Calculated properties

BaPbV2Se6 [P-6m2] (at 4 GPa) was studied in PBE, where its a-axis lattice constant equals 6.814 Å, its c-axis length equals 5.672 Å, its crystal density equals 6.700 g cm⁻³, its average distance from each atom to its closest neighbor equals 2.667 Å, its shortest V–neighbor distance in the first coordination shell equals 2.476 Å and its longest V bond length in the first coordination shell equals 2.494 Å.

Within GW (G₀W₀@PBE), ZnSiN$_{2}$ (zinc silicon nitride) [#160] is found to have a calculated energy band gap of 2.0 eV.

the palladium nickel germanide PdNi$_{3}$Ge$_{4}$ [#6] (at 1.5 GPa) was studied in PBE, where its a-axis lattice constant equals 5.489 Å, its unit cell dimension b equals 3.506 Å, its c-axis length equals 5.952 Å, its crystal density equals 8.306 g cm⁻³, its average distance from each atom to its closest neighbor equals 2.389 Å and its shortest Ni–neighbor distance in the first coordination shell equals 2.325 Å.

K$_{2}$CoTe$_{2}$O$_{6}$ [#12] was studied in PBE+U, where its atomic volume equals 17 Å3/atom.

Within r2SCAN+rVV10, ordered Ge$_{0.5}$Sn$_{0.5}$O [#99] (at 2 GPa) is found to have a lowest optical phonon frequency at Γ (imaginary shown as negative) of 80.04 cm^-1.

Within LDA, the iron nickel telluride FeNi$_{2}$Te$_{4}$ [#227] is found to have a density of states within about 0.4 eV of the Fermi energy of 0.612 states/eV per atom.

Within GFN1-xTB (tight binding), the tungsten titanium molybdenum selenide W$_{2}$TiMoSe$_{8}$ [#25] (-1% biaxial strain in the (010) plane) (remark: doubtful: the cell isn't fully relaxed) is found to have a density of states within about 0.4 eV of the Fermi energy of 0.399 states/eV per atom, an E$_{strain}$ of 5.304 meV/atom and a mean in-plane normal stress in the tension-positive convention of -2.055 GPa.

Within PBE, PbCdSeTe [#156] is found to have an a-axis lattice constant of 4.741 Å, a c-axis length of 7.962 Å, a crystal density of 5.637 g cm⁻³ and an average distance from each atom to its closest neighbor of 2.809 Å.

Within LDA, Pt$_{2}$Fe$_{3}$ intermetallic [#139] is found to have a calculated energy band gap of 0.0 eV.

Within LDA, cubic barium titanate [#221] is found to have a G$_{VRH}$ of 124.7 GPa, an E$_{Hill}$ of 308.2 GPa, a C$_{11}$ of 344.4 GPa, a C$_{12}$ of 118.8 GPa and a C$_{44}$ of 133.4 GPa. In experiments on BaTiO3 (Pm-3m), the Young's modulus is 120 GPa (cubic, ceramic, above Tc), the C11 is 214 GPa (cubic), the C12 is 140 GPa (cubic) and the C44 is 108 GPa (cubic, single crystal, paraelectric phase). In experiments on BaTiO3 (P4mm), the shear modulus is 38 GPa (ceramic, 298 K, about 99% dense, ultrasonic).

the titanium niobium nitride Ti$_{2}$NbN$_{3}$ [#12] (+3.6% shear strain between [010] and [100]) was studied in LDA, where its average distance from each atom to its closest neighbor equals 2.084 Å, its shortest N–neighbor distance in the first coordination shell equals 2.052 Å and its longest N bond length in the first coordination shell equals 2.171 Å.

Within PBEsol, ordered GaP$_{0.75}$As$_{0.25}$ [#38] is found to have a G$_{VRH}$ of 50.48 GPa, an E$_{Hill}$ of 125.4 GPa, a ν (Hill average) of 0.242, a hardness (Vickers, empirical estimate) of 7.623 GPa and a polycrystalline longitudinal elastic wave velocity v$_{l}$ of 5.754 km s⁻¹.